1. monoclinic tricobalt tetraselenide, (2 0 -1) face: r2SCAN E_surf 0.41 J/m2
2. Cs4CuAu3Ge4S16 [Cmmm], (001) surface: r2SCAN (remark: may be polar) E_surf 0.31 J/m2
3. LaSbS [P21/m], (001) surface: r2SCAN+rVV10 E_surf 0.81 J/m2
4. Cr3Mn2 [I4/mmm, No. 139], (1 0 2) face: r2SCAN+rVV10 E_surf 2.24 J/m2